We ran PW6B95-D3(BJ)//ωB97X-D3(BJ) on a ligand-exchange intermediate for TaCl5(g) + AlH3(g) → TaHCl4(g) + AlH2Cl(g) (on the singlet surface, new bonds made with the old ones still present) (remark: not checked against measurements) and found that its ΔH_298 with respect to the isolated reactants is -132.4 kJ/mol.

We ran LAK on r²SCAN geometries on an O atom (bonded to 1 In and 3 Zn; 3.47 Å from the defect) at interstitial H (charge +1; as a hydroxyl; nearest metals Zn at 2.4 Å, Zn at 2.6 Å, Zn at 2.6 Å, Zn at 2.6 Å and Zn at 2.7 Å) in amorphous indium zinc oxide with an atomic In:Zn ratio of 1:2 (remark: such values missed their lab check; a learned potential made the glass; the structure isn't a minimum in HSE06) and found that its ¹⁷O C_Q is -1.17 MHz.

We ran r²SCAN+rVV10 on the 8-cation-layer CeO2(110) slab (fluorite, Fm-3m) in vacuum (HF uptake: 2 per 42 Å² per face) (remark: not checked against measurements; sensitive to the arrangement of H) and found that its unsigned vacuum potential jump ΔV_vac between opposite faces is 1.90 eV and its shift in bulk-based ionization potential from the bare-slab value (averaged over both surfaces) is 2.23 eV.

When an O atom (bonded to 1 In, 2 Ga and 1 Zn; 2.55 Å from the defect) at interstitial H (charge -1; as H on metal; nearest metals Zn at 1.6 Å, Zn at 1.7 Å, Ga at 2.7 Å, Zn at 3.1 Å and In at 3.1 Å) in low-density non-crystalline InGaZnO4 (mass density 5.24 g/cm³) is calculated with r²SCAN (remark: such values missed their lab check; a learned potential made the glass; usually not the lowest form at this charge), the ¹⁷O C_Q is -3.12 MHz and the asymmetry parameter of the nuclear quadrupole interaction is 0.56.

When the reaction InBr* + 2 F* → In vacancy + InF2Br(g) at a top In atom (originally bonded to 6 F) on InF3 (01-12) surface (lateral cell area of 1.17 nm²) is calculated with HSE06-D3(BJ)//r²SCAN+rVV10 (remark: not checked against measurements), the energy to desorb the etch product is 4.55 eV.

We ran HISS on the point defect Ag_Hf in m-HfO2 (spin-polarized, total moment 1 μB at charge state -2 and 0 μB at charge state -3) (remark: such barriers missed their lab check, and real ones can be far lower) and found that its classical electron capture barrier at charge -2 from the configuration coordinate diagram is 0.58 eV and its electron capture barrier from Marcus theory (initial charge state -2) is 0.57 eV.

We ran r²SCAN on a free-standing wire, 1.31 nm across and running along [111], of cubic Au [Fm-3m] (temperature 300 K, axial current flow, 55 atoms in the 1D unit cell) (remark: not checked against measurements) and found that its ballistic conductance G_b is 12.8 G₀, its ballistic conductance per unit area is 0.736 ×10¹⁵ S/m², its area-normalized ballistic conductance relative to bulk is 0.872 and its conductivity relative to bulk at the same constant relaxation time is 0.517.

When the band of the Si-O stretch of OH bonded to Si (4 modes per cell) on Si(100)-2×1 saturated with one OH and one H per dimer (OH groups aligned on one side of the row) (lateral cell size 1.2 nm²) is calculated with rev-vdW-DF2, the average interatomic distance in the bonds that stretch is 1.685 angstrom.

When SiH2(NH2) → SiH2 + NH2 (gas phase) is calculated with B2GP-PLYP-D3(BJ)//ωB97X-D3(BJ) (remark: not checked against measurements), the 0 K bond dissociation energy is 3.49 eV.

When C on Al's site next to a vacancy of O in α-Al2O3 [R-3c] (charge +3, C1 symmetry, local vibrational mode: the 2nd highest of 3) is calculated with PBEsol at r²SCAN's lattice (remark: its lab check passed, but had no case like this), the harmonic vibrational frequency is 1438 1/cm.

We ran PBE0-D3(BJ)//ωB97X-D3(BJ) on the InCl3···HI precursor complex on the gas-phase protolysis pathway to InCl2I + HCl (singlet state) (remark: not checked against measurements) and found that its ΔH_298 with respect to the isolated reactants is -34.9 kJ/mol.

We ran PBEsol ΔSCF on r²SCAN+rVV10 geometries on a surface Al atom (bonded to 6 Ru and 2 Al, and to Ta of the adsorbate; 0.3 Å below the adsorbate-free surface's top heavy atom) beside intact adsorbed TaCl5 on pristine RuAl (110) facet (adsorption density 1.00 nm⁻²) (remark: its lab check passed, but had no case like this; its calibration, in a metal, may not carry over; at best metastable, as a reacted form is lower) and found that its E_B(Al 2p3/2) (E_F = 0, calibrated to one experimental line) is 71.41 eV.

We ran RPBE on an isolated Mo adatom on W(110) with 25% Ga in the top layer (remark: the same calculation in r2SCAN+rVV10 missed its lab check on metal adatoms; the added element's arrangement is assumed) and found that its ΔE_ads from the free atom (negative = exothermic) is -4.595 eV.

When the reaction Sc* + F* + SiI4(g) → ScI* + SiFI3(g) at a top Sc atom (originally bonded to 5 F) on 5-coordinated surface site of ScF3 (100) (lateral cell area of 1.62 nm²) is calculated with ωB97M-V//r²SCAN+rVV10 (remark: not checked against measurements), the energy change on ligand uptake is -0.62 eV.

We ran ωB97M-V//ωB97X-D3(BJ) on the gas-phase dissociation Sn(vinyl) → Sn + C2H3 (remark: not checked against measurements; an atom's spin-orbit lowering may be too small) and found that its 0 K bond dissociation energy is 2.65 eV.

When the point defect Sb_Sr in cubic SrTiO3 is calculated with r²SCAN, the antimony Bader net charge at a total defect charge of +3 is 2.93 e and the antimony Bader net charge at a total defect charge of +1 is 1.98 e.

When atomic N on the Al/Ni-terminated NiAl(110) surface (1.4 N atoms/nm², most stable site) is calculated with r²SCAN+rVV10 on rescaled rev-vdW-DF2 geometries (remark: the same calculation in rev-vdW-DF2 missed its lab check on pure metals), the adsorption energy of N relative to gas-phase NH3 − 3/2 H2 (negative = exothermic) is 0.53 eV.

When the point defect Pb_Si in 3C-SiC (neutral, defect concentration 1 × 10²⁰ cm⁻³) is calculated with r²SCAN + T-matrix and Boltzmann transport (remark: this method missed its lab check), the average inverse relaxation time for phonon-defect scattering at 2 THz is 6.3 ns⁻¹, the average inverse relaxation time for phonon-defect scattering at 3 THz is 290 ns⁻¹, the average inverse relaxation time for phonon-defect scattering at 4 THz is 370 ns⁻¹, the average inverse relaxation time for phonon-defect scattering at 6 THz is 65 ns⁻¹, the average inverse relaxation time for phonon-defect scattering at 8 THz is 61 ns⁻¹ and the average inverse relaxation time for phonon-defect scattering at 12 THz is 68 ns⁻¹.

We ran r²SCAN on vacancy-compensated Gd-doped HfO2 (monoclinic, P21/c) with 6.25% Gd on cation sites and 1.56% vacancies on O sites (coherent with the (111) plane of the polar phase at -2% biaxial strain, in its own most stable orientation, one SQS supercell (Hf30Gd2O63)) (remark: not checked against measurements; the monoclinic phase is strongly distorted) and found that its min(a_pc, b_pc, c_pc) is 5.078 angstrom, its pseudocubic lattice parameter b_pc, with a_pc ≤ b_pc ≤ c_pc is 5.158 angstrom and its longest edge of the pseudocubic cell is 5.344 angstrom.

When the gas-phase reaction Ru(cyclo[CHCHCHCHN])(EtCp) + SiH(NH2)3 → RuH(cyclo[CHCHCHCHN]) + Si(NH2)3(cyclo[C(CH2CH3)CHCHCHCH]) (second reactant: a molecular model of a hydride on nitride; surface modeled: silicon nitride) is calculated with r²SCAN-D4//ωB97X-D3(BJ) (remark: not checked against measurements; the saddle lies below the separated products; another of the model's groups binds in the highest saddle, which may lie too low), the enthalpy barrier at 298 K with respect to the free reactants on the singlet potential energy surface is 190.0 kJ/mol.

When monoclinic (P21/c) Hf0.5Zr0.5O2 (clamped to the polar phase's (111) plane at -1% biaxial strain, in its own lowest orientation, one quasi-random Hf16Zr16O64 cell) is calculated with r²SCAN (remark: not checked against measurements; the monoclinic phase is strongly distorted), the min(a_pc, b_pc, c_pc) is 5.070 angstrom, the pseudocubic lattice parameter b_pc, with a_pc ≤ b_pc ≤ c_pc is 5.180 angstrom and the longest edge of the pseudocubic cell is 5.394 angstrom.

When F_i at the CoSi2(111)/3C-SiC(111) CSL interface (both surfaces Si-terminated) (A = 1.10 nm² per solute, coincidence lattice of 9:13 surface meshes, azimuthal rotation 13.9°, SiC strained by 1.5% and 1.5%) is calculated with RPBE (remark: not checked against measurements; an idealized interface, with no sites tried inside the SiC), the lowest segregation energy relative to an interstitial site in bulk CoSi2 (negative = favored) is -2.77 eV.

When a W atom (in C12H31N4W; bonded to 4 N, and to O of the surface) of reacted W(NtBu)2(NMe2)2 (turned into C12H31N4W (with H from the slab, on O)) on α-quartz SiO2(0001) with a geminal silanol surface concentration of 9.7 × 10¹⁴ cm⁻² (adsorption density 0.70 nm⁻²) is calculated with HSE06 ΔSCF on r²SCAN+rVV10 geometries (remark: not checked against measurements; other products may be lower; less sure for a transition metal in a compound), the core-level W 4f7/2 binding-energy shift (relative to W bonded to 4 N in gaseous W(NtBu)2(NMe2)2) is 0.52 eV.

When a full inhibitor layer of p-toluidine (bound by toluidine → C7H8N* + ½ H2) on clean ruthenium (0001) surface (surface cell area 1.57 nm², 1.9 molecules nm⁻²) is calculated with rev-vdW-DF2//r²SCAN+rVV10 (remark: r2SCAN+rVV10 missed its lab check on layers' densities and losses), the mean ΔE_rxn per molecule is -2.46 eV and the adsorption reaction energy of the weakest-bound molecule in the layer (negative = exothermic) is -2.36 eV.

We ran r²SCAN-D4//ωB97X-D3(BJ) on the gas-phase ion-pair formation e⁻ + CuBr → Cu⁺ + Br⁻ + e⁻ (remark: not checked against measurements) and found that its E_th (thermochemical, 0 K) is 8.28 eV.

When Mo(C6H6)2 adsorbed on a full inhibitor layer of (dimethylamino)trimethylsilane (bound by SiMe3(NMe2) → SiC5H14N* + ½ H2; 2.0 per nm²) on clean molybdenum (110) surface (lateral cell area: 1.54 nm²) is calculated with r²SCAN+rVV10, the minimum C(molecule)–H(inhibitor) distance is 2.62 angstrom, the z(Mo, precursor) − z(top heavy atom, undisturbed layer) is 2.4 angstrom and the net molecular charge in the adsorbed state (Bader partitioning) is 0.01 e.

We ran r²SCAN + spin-orbit coupling + Boltzmann transport on LaPd [Cmcm] (remark: the same calculation in r2SCAN missed its lab check) and found that its ρ_ph along the a axis at 295 K is 24.0 uOhm cm, its electrical resistivity due to phonon scattering at 295 K, current along b is 31.4 uOhm cm, its ρ_c(295 K), phonon-limited is 17.6 uOhm cm and its ρ_ph,avg at 295 K (average over directions) is 23.0 uOhm cm.

When H on Se's site in free-standing monolayer 2H-MoSe2 is calculated with HSE (remark: such sites, shapes and spins missed their lab check), the net spin magnetic moment (q = +1) is 0.0 Bohr magnetons, the nearest-neighbor H–Mo distance in charge state +1 is 2.04 angstrom, the Bader partial charge on the H atom, cell charge +1 is -0.43 e, the net spin magnetic moment (q = 0) is 1 Bohr magnetons, the nearest-neighbor H–Mo distance in charge state 0 is 1.91 angstrom and the Bader partial charge on the H atom, cell charge 0 is -0.40 e.

When a pair of neutral Zr and Cd atoms in vacuum (lowest potential curve found, separated-atom asymptote set to zero) is calculated with scalar-relativistic LDA (remark: not checked against measurements), the interatomic potential at 0.3 Å is 11245.9 eV, the interatomic potential at 0.35 Å is 7719.6 eV, the interatomic potential at 0.4 Å is 5354.1 eV, the interatomic potential at 0.45 Å is 3786.4 eV, the interatomic potential at 0.5 Å is 2770.5 eV and the interatomic potential at 0.6 Å is 1590.3 eV.

We ran LDA on calcium- and zirconium-codoped wurtzite AlN, with 8.33% and 8.33% of cation sites occupied, respectively ((0001) growth plane, 0% biaxial strain, disorder represented by a single quasi-random Al40Ca4Zr4N48 supercell) (remark: not checked against measurements) and found that its static dielectric constant in the c-plane, strain-clamped is 9.38 and its κ_33 (static, fixed strain) is 11.83.

We ran B3LYP-D4/C-PCM on the intermediate in the aqueous oxidation of the Ge-Ge bond of Ge(GeH3)F2-GeH3 (a cluster model of germanium) by HO2⁻ (3 further explicit waters, etchant at 1 mol/L, multistep oxidation; at this point: adduct) and found that its length of the Ge–Ge bond to the leaving group is 2.436 angstrom, its Ge–O bond distance (new bond) is 1.868 angstrom and its ∠(new ligand–central atom–leaving group) is 115 deg.

We ran r²SCAN on interstitial O in a stack of amorphous Al2O3 between TaN(001) electrodes (1.9 Å from the electrode's outer plane at interface 1, 8.0×10¹³ per cm²) (remark: one site in one model) and found that its number of electrons transferred from the defect to the electrode (Bader) is -1.20, its shortest bond distance from the O atom, to a neighboring Al is 1.82 angstrom and its charge state of the O atom by Bader charge partitioning is -1.56 e.